Computed values

At the r²SCAN level, the neutral Ir vacancy in Ir2AgS4 in No. 227 shows a change of the net moment by a vacancy of 0.00 μB.
At the r²SCAN level, the neutral Al vacancy in Al3Pd4Mn in No. 166 (Al-rich) shows a formation energy of 1.97 eV.